Calculated properties

r2SCAN+U run on HTB-FeF3 (Cmcm, orthorhombic), absolute temperature 300 K finished: single-grain lattice thermal conductivity κ_l (a axis, 100 nm grain) = 2.9 W/(m·K), single-grain lattice thermal conductivity κ_l (b axis, 100 nm grain) = 2.5 W/(m·K), phonon thermal conductivity in the c direction inside one 100 nm grain = 3.8 W/(m·K)